Relaxed structures from a DFT study of O on As's site at the Ga core of the Lomer edge dislocation in GaAs (F-43m)

They can include metastable forms and reference structures, such as a clean host or a free molecule. Learned potentials proposed many of the starting structures, and made any amorphous part.

The defect in the dipole's cell (As279Ga280O, charge +1), relaxed in r2SCAN:
560
Lattice="19.9079 -20.1493 -2.0116 19.9108 20.1493 1.9971 0 0 16.0337" pbc="T T T"
As 10.615 -5.363 -0.072
Ga 9.404 -1.32 -0.053
Ga 11.827 -1.32 -0.053
Ga 19.946 -18 -0.008
As 22.044 -16.568 -0.009
As 18.07 -16.505 -0.009
Ga 24.433 -12.293 -0.007
Ga 20.435 -12.248 -0.009
Ga 16.52 -12.108 -0.023
Ga 12.631 -11.972 -0.009
As 26.511 -10.891 -0.01
As 22.452 -10.817 -0.009
As 10.615 -10.67 -0.003
As 18.525 -10.748 -0.009
As 14.607 -10.628 -0.037
Ga 8.635 -6.672 0.006
Ga 12.595 -6.671 0.004
Ga 16.503 -6.561 -0.001
Ga 20.371 -6.477 -0.007
Ga 24.38 -6.471 -0.009
Ga 28.468 -6.381 -0.01
Ga 32.582 -6.381 -0.012
As 6.725 -5.227 -0.002
As 14.506 -5.227 -0.004
As 18.359 -5.035 -0.006
As 22.32 -5.027 -0.008
As 26.357 -4.976 -0.01
As 34.693 -4.976 -0.012
As 30.525 -4.857 -0.011
Ga 5.551 -0.825 0.001
Ga 15.679 -0.825 -0.003
Ga 1.537 -0.743 -0.001
Ga 19.694 -0.743 -0.008
Ga 23.729 -0.698 -0.009
Ga 37.321 -0.698 -0.014
Ga 27.82 -0.621 -0.01
Ga 33.23 -0.621 -0.012
As 19.548 -19.397 1.999
Ga 18.282 -15.08 1.99
Ga 22.257 -15.144 1.995
As 24.356 -13.756 1.994
As 20.328 -13.671 1.995
As 16.465 -13.495 1.985
Ga 18.534 -9.36 1.998
Ga 22.458 -9.371 1.995
Ga 26.502 -9.399 1.994
Ga 10.615 -9.329 2.002
Ga 14.625 -9.324 1.996
As 8.61 -8.011 2.004
As 12.62 -8.01 2.003
As 16.581 -7.932 1.999
As 20.474 -7.901 1.996
As 24.466 -7.932 1.994
As 28.512 -7.879 1.993
Ga 10.615 -4.025 1.972
Ga 6.833 -3.868 2.003
Ga 14.398 -3.868 2.001
Ga 18.17 -3.623 1.999
Ga 22.136 -3.596 1.996
Ga 26.223 -3.52 1.994
Ga 34.827 -3.521 1.992
Ga 30.525 -3.362 1.993
As 8.784 -2.524 1.991
As 12.447 -2.525 1.991
As 5.114 -2.217 2.003
As 16.117 -2.217 1.998
As 20.055 -2.145 1.998
As 24.062 -2.116 1.996
As 36.988 -2.116 1.991
As 28.224 -2.022 1.995
As 32.826 -2.022 1.993
Ga 8.198 1.873 1.987
Ga 13.033 1.873 1.984
Ga 4.053 2.093 2.002
Ga 17.179 2.093 1.996
Ga 21.194 2.149 1.995
Ga 25.13 2.208 1.995
Ga 35.922 2.208 1.99
Ga 28.792 2.683 1.994
Ga 32.26 2.684 1.993
As 10.616 3.087 1.995
As 6.253 3.439 1.992
As 14.978 3.439 1.989
As 19.096 3.582 1.997
As 23.071 3.643 1.995
As 26.77 3.936 1.994
As 34.282 3.937 1.992
As 30.526 4.281 1.994
Ga 8.601 7.71 2.002
Ga 12.632 7.71 2.001
Ga 16.708 7.856 2
Ga 20.707 7.9 1.995
Ga 24.621 8.041 1.978
Ga 28.51 8.177 1.99
As 10.616 9.236 2.001
As 14.63 9.259 1.999
As 18.689 9.331 1.998
As 22.616 9.401 1.993
As 26.534 9.521 1.963
Ga 24.639 13.588 2
Ga 16.763 13.678 1.999
Ga 20.77 13.672 1.998
As 18.821 15.122 1.997
As 22.782 15.113 1.998
Ga 19.941 -17.992 4.002
As 22.043 -16.565 4
As 18.065 -16.493 4.002
Ga 24.436 -12.294 3.996
Ga 20.441 -12.249 4
Ga 16.542 -12.134 4.002
Ga 12.632 -11.974 4.003
As 26.513 -10.891 3.997
As 18.532 -10.753 4.002
As 22.458 -10.819 3.998
As 10.615 -10.671 4.004
As 14.635 -10.668 4.003
Ga 8.634 -6.664 4.005
Ga 12.596 -6.664 4.003
Ga 16.507 -6.565 4.003
Ga 20.375 -6.477 4
Ga 24.382 -6.471 3.998
Ga 28.469 -6.381 3.997
Ga 32.581 -6.381 3.996
As 10.615 -5.352 4.004
As 6.72 -5.228 4.005
As 14.51 -5.229 4.003
As 18.362 -5.038 4.001
As 22.323 -5.028 4
As 26.359 -4.976 3.998
As 34.691 -4.977 3.996
As 30.525 -4.857 3.997
Ga 9.399 -1.252 4.003
Ga 11.832 -1.252 4.003
Ga 5.546 -0.827 4.007
Ga 15.684 -0.826 4.002
Ga 1.533 -0.738 4.009
Ga 19.698 -0.738 4.002
Ga 23.731 -0.696 4
Ga 37.319 -0.696 3.995
Ga 27.821 -0.619 3.999
Ga 33.23 -0.618 3.997
As 7.75 0.512 4.006
As 13.48 0.512 4.003
As 3.674 0.693 4.008
As 17.557 0.693 4.001
As 21.591 0.752 4.002
As 25.625 0.822 4.001
As 35.427 0.823 3.995
As 29.283 1.348 4
As 31.77 1.35 3.998
Ga 10.616 4.616 4.004
Ga 6.415 4.881 4.005
Ga 14.818 4.88 4.002
Ga 18.884 5.006 4
Ga 22.86 5.069 3.994
Ga 26.68 5.312 3.996
Ga 34.372 5.313 3.994
Ga 30.526 5.586 3.994
As 8.584 6.199 4.005
As 12.648 6.199 4.003
As 16.784 6.392 4.002
As 20.813 6.478 4
As 24.676 6.654 3.986
As 28.515 6.845 3.995
As 32.537 6.846 3.993
Ga 10.617 10.743 4.004
Ga 14.64 10.75 4.003
Ga 18.684 10.778 4.002
Ga 22.607 10.79 4
Ga 26.516 10.825 3.996
As 16.675 12.217 4.003
As 20.666 12.248 4.001
As 24.56 12.217 3.999
As 12.63 12.27 4.004
Ga 22.972 16.525 4.003
Ga 19.006 16.553 4.002
As 21.086 18.004 4.002
As 19.55 -19.399 6.005
Ga 18.28 -15.079 6.012
Ga 22.255 -15.141 6.004
As 20.326 -13.669 6.006
As 24.347 -13.744 6.003
As 16.464 -13.494 6.02
Ga 18.534 -9.36 6.006
Ga 22.459 -9.372 6.003
Ga 26.502 -9.399 6.002
Ga 10.615 -9.33 6.007
Ga 14.625 -9.324 6.01
As 8.61 -8.011 6.006
As 12.619 -8.01 6.004
As 16.581 -7.932 6.006
As 20.475 -7.902 6.004
As 24.466 -7.932 6.003
As 28.512 -7.88 6.001
Ga 10.615 -4.024 6.035
Ga 6.833 -3.869 6.007
Ga 14.398 -3.869 6.005
Ga 18.17 -3.624 6.004
Ga 22.136 -3.596 6.004
Ga 26.223 -3.521 6.002
Ga 34.827 -3.521 6
Ga 30.525 -3.363 6.001
As 8.783 -2.524 6.016
As 12.447 -2.525 6.016
As 5.114 -2.218 6.011
As 16.117 -2.217 6.006
As 20.055 -2.146 6.005
As 24.062 -2.116 6.004
As 36.988 -2.116 5.999
As 28.224 -2.023 6.002
As 32.826 -2.023 6.001
Ga 8.197 1.874 6.024
Ga 13.034 1.874 6.021
Ga 4.052 2.095 6.013
Ga 17.18 2.095 6.006
Ga 21.199 2.157 6.005
Ga 25.13 2.212 6.005
Ga 35.922 2.213 5.999
Ga 28.793 2.69 6.002
Ga 32.259 2.69 6.001
As 10.616 3.088 6.014
As 6.252 3.441 6.02
As 14.979 3.44 6.017
As 19.097 3.584 6.006
As 23.076 3.655 6.005
As 26.77 3.941 6.003
As 34.282 3.942 6.001
As 30.526 4.289 6.002
Ga 8.602 7.71 6.008
Ga 12.632 7.71 6.006
Ga 16.705 7.854 6.003
Ga 20.701 7.899 6.004
Ga 24.599 8.014 6.003
Ga 28.509 8.175 6.002
As 10.617 9.236 6.008
As 14.628 9.258 6.006
As 18.683 9.33 6.005
As 22.609 9.396 6.004
As 26.506 9.48 6.003
Ga 24.635 13.584 6.003
Ga 16.761 13.677 6.007
Ga 20.767 13.671 6.005
As 18.819 15.121 6.006
As 22.779 15.111 6.005
Ga 19.945 -17.998 8.009
As 22.042 -16.565 8.008
As 18.069 -16.504 8.01
Ga 24.431 -12.289 8.008
Ga 20.434 -12.248 8.011
Ga 16.52 -12.107 8.028
Ga 12.631 -11.972 8.016
As 26.51 -10.888 8.007
As 22.45 -10.815 8.009
As 10.615 -10.67 8.011
As 18.525 -10.748 8.013
As 14.607 -10.628 8.043
Ga 8.635 -6.673 8.005
Ga 12.596 -6.672 8.003
Ga 16.503 -6.561 8.006
Ga 20.372 -6.477 8.008
Ga 24.379 -6.471 8.007
Ga 28.468 -6.381 8.006
Ga 32.582 -6.382 8.005
As 6.725 -5.227 8.012
As 14.506 -5.228 8.011
As 18.359 -5.036 8.008
As 22.32 -5.028 8.008
As 26.357 -4.977 8.006
As 34.693 -4.977 8.004
As 30.525 -4.857 8.005
Ga 5.55 -0.825 8.012
Ga 15.68 -0.825 8.007
Ga 1.535 -0.741 8.015
Ga 19.696 -0.741 8.009
Ga 23.73 -0.697 8.008
Ga 37.321 -0.697 8.003
Ga 27.82 -0.619 8.006
Ga 33.23 -0.619 8.004
As 7.77 0.477 8.04
As 13.461 0.477 8.037
As 3.676 0.692 8.017
As 17.555 0.693 8.01
As 21.589 0.75 8.008
As 25.623 0.821 8.008
As 35.428 0.822 8.002
As 29.283 1.348 8.005
As 31.77 1.349 8.003
Ga 10.616 4.627 8.013
Ga 6.405 4.902 8.013
Ga 14.828 4.902 8.01
Ga 18.886 5.008 8.01
Ga 22.861 5.07 8.015
Ga 26.68 5.312 8.009
Ga 34.372 5.313 8.007
Ga 30.526 5.586 8.008
As 8.582 6.206 8.014
As 12.65 6.206 8.012
As 16.793 6.404 8.011
As 20.815 6.479 8.01
As 24.677 6.655 8.02
As 28.515 6.846 8.009
As 32.536 6.846 8.008
Ga 10.617 10.743 8.012
Ga 14.64 10.75 8.011
Ga 18.683 10.776 8.01
Ga 22.607 10.789 8.008
Ga 26.516 10.825 8.01
As 16.676 12.216 8.011
As 20.666 12.247 8.009
As 24.56 12.217 8.007
As 12.63 12.27 8.012
Ga 22.972 16.525 8.007
Ga 19.006 16.553 8.01
As 21.087 18.004 8.009
As 10.615 -5.364 8.079
Ga 9.404 -1.319 8.059
Ga 11.827 -1.319 8.059
As 19.55 -19.4 10.014
Ga 18.285 -15.087 10.014
Ga 22.256 -15.142 10.013
As 20.326 -13.672 10.013
As 24.348 -13.744 10.012
As 16.468 -13.506 10.017
Ga 18.522 -9.358 10.017
Ga 22.45 -9.368 10.014
Ga 26.498 -9.397 10.011
Ga 10.615 -9.336 10.012
As 16.567 -7.924 10.014
As 20.461 -7.898 10.015
As 24.46 -7.931 10.012
As 28.51 -7.879 10.01
Ga 6.812 -3.87 10.017
Ga 14.419 -3.87 10.016
Ga 18.163 -3.625 10.012
Ga 22.13 -3.597 10.012
Ga 26.221 -3.521 10.011
Ga 34.83 -3.521 10.009
Ga 30.525 -3.364 10.01
As 5.113 -2.208 10.018
As 16.117 -2.207 10.013
As 20.049 -2.147 10.014
As 24.058 -2.118 10.012
As 36.992 -2.117 10.008
As 28.223 -2.023 10.01
As 32.827 -2.023 10.008
Ga 8.186 1.904 10.016
Ga 13.045 1.904 10.013
Ga 4.051 2.097 10.019
Ga 17.181 2.098 10.012
Ga 21.195 2.151 10.013
Ga 25.13 2.208 10.013
Ga 35.922 2.209 10.007
Ga 28.793 2.683 10.01
Ga 32.259 2.684 10.009
As 10.616 3.1 10.019
As 6.242 3.458 10.017
As 14.99 3.458 10.014
As 19.099 3.584 10.014
As 23.072 3.644 10.014
As 26.771 3.936 10.011
As 34.281 3.937 10.009
As 30.526 4.281 10.009
Ga 8.6 7.714 10.017
Ga 12.633 7.714 10.016
Ga 16.71 7.86 10.015
Ga 20.707 7.901 10.015
Ga 24.621 8.041 10.029
Ga 28.51 8.177 10.015
As 10.617 9.239 10.017
As 14.631 9.261 10.016
As 18.691 9.333 10.016
As 22.616 9.401 10.015
As 26.534 9.521 10.043
Ga 24.639 13.588 10.007
Ga 16.763 13.678 10.015
Ga 20.77 13.671 10.013
As 18.821 15.121 10.014
As 22.782 15.113 10.011
Ga 14.582 -9.267 10.058
As 8.676 -7.93 10.063
As 12.553 -7.929 10.061
As 8.811 -2.608 10.093
As 12.42 -2.609 10.093
Ga 10.615 -4.162 10.197
Ga 19.945 -17.999 12.018
As 22.042 -16.566 12.017
As 18.069 -16.505 12.018
Ga 24.432 -12.289 12.017
Ga 20.438 -12.25 12.018
Ga 16.536 -12.128 12.019
Ga 12.625 -11.98 12.02
As 26.51 -10.889 12.015
As 18.528 -10.751 12.019
As 22.452 -10.816 12.016
As 10.615 -10.67 12.021
As 14.62 -10.662 12.02
Ga 16.431 -6.574 12.019
Ga 8.886 -6.488 12.022
Ga 12.344 -6.488 12.02
Ga 20.334 -6.474 12.017
Ga 24.364 -6.471 12.016
Ga 28.464 -6.382 12.015
Ga 32.586 -6.382 12.014
O 10.615 -5.411 12.021
As 6.82 -5.221 12.022
As 14.41 -5.221 12.02
As 18.298 -5.038 12.018
As 22.295 -5.03 12.017
As 26.348 -4.978 12.015
As 34.702 -4.978 12.013
As 30.525 -4.858 12.014
Ga 9.397 -1.218 12.02
Ga 11.834 -1.218 12.02
Ga 5.544 -0.821 12.023
Ga 15.686 -0.82 12.019
Ga 1.534 -0.74 12.024
Ga 19.697 -0.74 12.018
Ga 23.73 -0.698 12.016
Ga 37.32 -0.697 12.011
Ga 27.82 -0.621 12.015
Ga 33.23 -0.621 12.013
As 7.739 0.528 12.023
As 13.491 0.528 12.019
As 3.672 0.696 12.024
As 17.559 0.696 12.018
As 21.59 0.749 12.017
As 25.624 0.819 12.017
As 35.427 0.82 12.011
As 29.283 1.345 12.014
As 31.77 1.346 12.013
Ga 10.616 4.631 12.021
Ga 6.405 4.903 12.023
Ga 14.827 4.902 12.02
Ga 18.885 5.007 12.018
Ga 22.856 5.062 12.017
Ga 26.681 5.307 12.016
Ga 34.371 5.308 12.014
Ga 30.526 5.577 12.014
As 8.582 6.208 12.022
As 12.651 6.208 12.021
As 16.793 6.405 12.02
As 20.815 6.477 12.018
As 24.673 6.642 12.018
As 28.517 6.838 12.015
As 32.534 6.839 12.013
Ga 10.617 10.744 12.022
Ga 14.644 10.752 12.021
Ga 18.692 10.78 12.021
Ga 22.619 10.791 12.019
As 16.682 12.218 12.02
As 24.574 12.225 12.015
As 12.632 12.27 12.021
As 20.679 12.251 12.019
Ga 22.979 16.524 12.015
Ga 19.012 16.553 12.019
As 21.092 18.002 12.018
Ga 26.559 10.881 12.058
Ga 10.615 -4.165 13.841
As 8.812 -2.61 13.946
As 12.419 -2.611 13.947
As 19.552 -19.402 14.021
Ga 18.285 -15.087 14.022
Ga 22.256 -15.143 14.022
As 20.326 -13.672 14.021
As 24.348 -13.745 14.021
As 16.468 -13.507 14.022
Ga 18.523 -9.358 14.02
Ga 22.451 -9.369 14.02
Ga 26.498 -9.398 14.02
Ga 10.615 -9.335 14.03
Ga 14.582 -9.267 13.982
As 8.676 -7.929 13.981
As 12.554 -7.929 13.98
As 16.567 -7.924 14.024
As 20.462 -7.898 14.021
As 24.46 -7.931 14.02
As 28.51 -7.879 14.019
Ga 6.812 -3.87 14.026
Ga 14.419 -3.87 14.024
Ga 18.162 -3.625 14.024
Ga 22.13 -3.597 14.02
Ga 26.221 -3.521 14.019
Ga 34.83 -3.522 14.017
Ga 30.525 -3.364 14.018
As 5.114 -2.208 14.029
As 16.117 -2.207 14.024
As 20.049 -2.148 14.02
As 24.058 -2.118 14.02
As 36.992 -2.118 14.015
As 28.223 -2.024 14.019
As 32.827 -2.024 14.017
Ga 8.186 1.904 14.029
Ga 13.045 1.904 14.026
Ga 4.051 2.097 14.03
Ga 17.181 2.097 14.023
Ga 21.196 2.15 14.021
Ga 25.13 2.207 14.021
Ga 35.922 2.208 14.015
Ga 28.793 2.681 14.019
Ga 32.259 2.682 14.018
As 10.616 3.099 14.024
As 6.242 3.458 14.028
As 14.989 3.458 14.025
As 19.099 3.584 14.023
As 23.072 3.644 14.022
As 26.771 3.934 14.019
As 34.281 3.935 14.017
As 30.526 4.279 14.018
Ga 8.601 7.714 14.027
Ga 12.633 7.714 14.026
Ga 16.709 7.859 14.024
Ga 20.704 7.899 14.022
Ga 24.605 8.021 14.02
Ga 28.516 8.169 14.019
As 10.617 9.238 14.026
As 14.631 9.26 14.025
As 18.689 9.333 14.024
As 22.613 9.398 14.021
As 26.521 9.486 14.02
Ga 24.71 13.576 14.02
Ga 16.778 13.678 14.024
Ga 20.808 13.675 14.022
As 18.847 15.12 14.022
As 22.843 15.111 14.021
As 7.771 0.476 16.005
As 13.46 0.477 16.002
As 3.676 0.691 16.032
As 17.554 0.692 16.025
As 21.588 0.747 16.025
As 25.623 0.818 16.025
As 35.428 0.82 16.019
As 29.283 1.345 16.023
As 31.77 1.346 16.022
Ga 10.616 4.626 16.029
Ga 6.405 4.902 16.033
Ga 14.827 4.901 16.029
Ga 18.885 5.006 16.027
Ga 22.856 5.062 16.025
Ga 26.681 5.307 16.023
Ga 34.371 5.307 16.021
Ga 30.526 5.577 16.023
As 8.582 6.206 16.03
As 12.65 6.206 16.029
As 16.793 6.404 16.028
As 20.815 6.477 16.026
As 24.673 6.642 16.022
As 28.517 6.838 16.024
As 32.534 6.839 16.022
Ga 10.617 10.743 16.03
Ga 14.644 10.751 16.029
Ga 18.691 10.779 16.027
Ga 22.619 10.791 16.022
Ga 26.559 10.882 15.982
As 16.682 12.218 16.028
As 24.574 12.225 16.025
As 12.631 12.27 16.03
As 20.679 12.251 16.025
Ga 22.98 16.523 16.027
Ga 19.012 16.553 16.027
As 21.093 18.001 16.024
